Computed values

[r²SCAN+rVV10] Si2N2O with an amorphous structure, reaction Si-N + H2S → Si-SH + H-N of one molecule with one Si-N bond, one representative 1.73 Å bond, attacked Si coordinated by 1 O and 3 N, leaving N by 3 Si at 108° and 111° to that bond (remark: not checked against measurements; a learned potential made the glass): insertion energy of the intact molecule from the gas phase to a site beside the bond in the empty glass = 0.03 eV
[rev-vdW-DF2 on r²SCAN+rVV10 geometries] GeSe with an amorphous structure, reaction Ge-Ge + NH3 → Ge-NH2 + H-Ge of one molecule with one Ge-Ge bond, at one 2.5 Å bond picked for a low transition state, with the attacked Ge bonded to 4 Ge, and the leaving Ge to 3 Se and 1 Ge at angles of 92°, 93° and 148° to the bond (remark: not checked against measurements; a learned potential made the glass): insertion energy of the intact molecule from the gas phase to a site beside the bond in the empty glass = 0.46 eV
[PBE0-D3(BJ) on r²SCAN+rVV10 geometries] amorphous SiO2 of low density, reaction Si-O + H2 → Si-H + H-O of one molecule with one Si-O bond, at one 1.62 Å bond picked for a low transition state, with the attacked Si bonded to 4 O, and the leaving O to 2 Si at an angle of 129° to the bond (remark: not checked against measurements; the glass is a bond-switching model): insertion energy of the intact molecule from the gas phase to a site beside the bond in the empty glass = -0.12 eV
[r²SCAN on r²SCAN+rVV10 geometries] amorphous Al2SiO5, reaction Si-O + H2 → Si-H + H-O of one molecule with one Si-O bond, at one 1.57 Å bond picked for a low transition state, with the attacked Si bonded to 4 O, and the leaving O to 1 Si and 1 Al at an angle of 121° to the bond (remark: not checked against measurements; a learned potential made the glass; the search is unsure in glasses with a metal): insertion energy of the intact molecule from the gas phase to a site beside the bond in the empty glass = 0.22 eV
[PBE0-D3(BJ) on r²SCAN+rVV10 geometries] hydrogen-free silicon oxycarbide glass with 9 atomic percent carbon (simulated as Si42C10O64), reaction Si-C + HCl → Si-Cl + H-C of one molecule with one Si-C bond, attack at Si with 2 O and 2 C nearest neighbors, breaking a typical 1.89 Å bond to C, which has 4 Si neighbors and bond angles of 84°, 103° and 112° with that bond (remark: not checked against measurements; the glass is a bond-switching model): insertion energy of the intact molecule from the gas phase to a site beside the bond in the empty glass = 1.50 eV